Computed values

We ran DFT-PBE on tetragonal Fe₂NiPd (P4/mmm, No. 123) and found that its volume is 12.6 Å³/atom.
When tetragonal Cs₃NiBr₅ (I4/mcm, No. 140) is calculated with DFT-PBE, the volume is 41.8 Å³/atom.
When triclinic PHCl₂ (P-1, No. 2) is calculated with r2SCAN+D4, the volume is 22.7 Å³/atom.
When hexagonal NiTi₄N₃ (P6₃/mmc, No. 194) is calculated with DFT-PBE, the volume is 10.8 Å³/atom.
We ran DFT-r2SCAN on TiSi2O6 (Fdd2) and found that its volume is 17.0 Å³/atom.
We ran DFT-r2SCAN on Ta2FeCAs (Cmcm) and found that its volume is 13.8 Å³/atom.
When monoclinic Na₂SnO₃ (C2/m, No. 12) is calculated with r2SCAN+rVV10, the volume is 11.8 Å³/atom.
We ran DFT-r2SCAN on tetragonal Tl₂MgO₄ (P4₁22, No. 91) and found that its volume is 13.7 Å³/atom.
When MoO2(SeO3) (P21/c) is calculated with r2SCAN+U, the volume is 14.8 Å³/atom.
We ran r2SCAN+U on monoclinic Li₂NiCoO₄ (C2/m, No. 12) and found that its volume is 8.1 Å³/atom.
When Zr5AgIn3 (P63/mcm) is calculated with DFT-r2SCAN, the volume is 21.9 Å³/atom.
We ran HSE06+D3 on cubic Tl₂ZnS₄ (Fd-3m, No. 227) and found that its volume is 21.9 Å³/atom.